First-principles data

Formula; Symmetry; Functional; Remark; Result
Ba5Zr2P3; P21/c; r²SCAN; -; net moment 0.00 μB per atom
tetragonal LiMnF4; I41md; r2SCAN+U; -; "largest atomic moment 3.29 μB; magnetisation 0.70 T; lead of parallel spins over the best other order 2 meV per magnetic atom"
rhombohedral BaY2Mg2C3; R-3m; r²SCAN; the magnetic order is undecided; net moment 0.14 μB per atom
BeB2O4; R-3; r²SCAN; -; "density 3.16 g/cm³; energy above competing phases -25 meV/atom; cohesive energy 6.64 eV/atom"
hexagonal ScAs3Se6; P-6; r2SCAN+rVV10; -; volume 29.8 Å³ per atom
triclinic CuZnV2O6; P-1; r2SCAN+U; -; energy of formation -1.98 eV per atom
monoclinic FeGeF7; P21/m; r2SCAN+U+rVV10; -; volume 13.0 Å³ per atom
monoclinic SiPN3; Cc; r²SCAN; -; net moment 0.00 μB per atom
monoclinic ZnAl3O5; P21/m; r²SCAN; -; "density 3.82 g/cm³; energy above competing phases 77 meV/atom; cohesive energy 5.83 eV/atom; states at Fermi level 0.02 per eV per atom"
(120)-oriented tetragonal ThMn4C4 surface; I4/m; r²SCAN; -; surface energy 1.73 J/m²
monoclinic TiTa2O7; C2/m; r2SCANh; -; net moment 0.00 μB per atom
Sn2TaO6; C2; r2SCAN+rVV10; -; energy of formation -2.31 eV per atom
orthorhombic Ge2SiO6; Pnnm; HSE06; -; volume 8.8 Å³ per atom
NaMn3AlO8; R-3m; HSE06; -; calculated band gap 4.13 eV
monoclinic WSe5; P21; r2SCAN+rVV10; -; "density 6.07 g/cm³; energy above competing phases 96 meV/atom; cohesive energy 3.86 eV/atom"
monoclinic Ag3ScGeO5; P2/c; r²SCAN; -; calculated band gap 0.49 eV